First-principles data

Formula	Space group	Case	Theory	Substitution energy [eV]
RbTlIn2I4	P2/m	Cd substituting for Tl, 1 in 4	r2SCAN	1.51